monoclinic Mg5Rh6Sn (space group C2/m) was studied in HSEsol, where its N(E) within ~0.4 eV of EF equals 0.312 states/eV per atom.
tetragonal Ba4AgIn (space group P4/mmm) was studied in HISS, where its N(E) within ~0.2 eV of EF equals 1.030 states/eV per atom.
Within DFT (LDA), Cd substituting for Sb (site 3 of 3) in hexagonal Sb2Te (space group P-3m1) (1 in 24) is found to have a N(E) within ~0.4 eV of EF of 0.271 states/eV per atom.
a (010)-oriented monoclinic K2S2O5 surface (space group P21/m) (film 6.1 angstroms in thickness) was studied in HISS, where its theoretical Eg (direct) equals 5.338 eV.
Within DFT (LDA), copper at the silver position (Cu_{Ag}) in triclinic AgSe2O5 (space group P-1) (1 of 4 replaced) is found to have a total spin magnetic moment of the cell of 0.012 μ_B and a highest spin moment of any atom of 0.007 μ_B.
Within MACE-MPA-0 (machine-learned potential), copper at the manganese position (Cu_{Mn}) in Heusler MnIr2Ga (1 of 8 replaced) is found to have a substitution energy E_sub of 0.71 eV.
a (11-20)-oriented trigonal BaMgAu2Al2 surface (space group P-3m1) (film 4.5 angstroms in thickness) was studied in r2SCAN+D4, where its work function φ equals 3.60 eV.
Within PBEsol+SOC, tetragonal MnFe2Ni (space group P4mm) is found to have a magnetization M of 0.67 μ_B/atom.
Within DFT-HSE06, silver at the gold position (Ag_{Au}) in hexagonal SrAu2Ga (space group P63/mmc) (1 of 16 replaced) is found to have a substitution energy E_sub of 0.53 eV.
Within DFT-PBEsol, tetragonal Y4CSn2 (space group I4/mmm) is found to have a volume of 25.3 Å3/atom.
Within DFT-r2SCAN, boron at the carbon position (B_{C}) (site 6 of 6) in rhombohedral ordered SnSi2.5Ge0.5C3 (space group R3m) (doped with 5.56% boron) is found to have a unit cell dimension a of 3.320 Å, a unit-cell edge length c of 58.56 Å, an average bond length at the dopant site (4 nearest neighbors) of 2.001 Å and a relative change in mean atomic volume of 1.340 %.
Within DFT-PBEsol, the (11-20) surface of CsAuF6 (space group R-3m) (12.1 Å film) is found to have a specific surface energy of 0.07 J m-2.